DFT results

Calculations on triclinic Li$_3$MnV$_4$O$_{12}$ [No. 1] with r2SCAN+U yield a net moment of 0.30 μB per atom.
With r2SCAN meta-GGA, we obtain for tetragonal Tl$_3$Zn$_2$F$_7$ [No. 139] an electrons per atom (filled shells, Tl 6s) of 1.9, a band centre from the valence band top (filled shells, Tl 6s) of -2.08 eV, an electrons per atom (filled shells, Tl 6p) of 0.5, a band centre from the valence band top (filled shells, Tl 6p) of -3.23 eV, an electrons per atom (filled shells, Zn 3d) of 10 and a band centre from the valence band top (filled shells, Zn 3d) of -3.72 eV.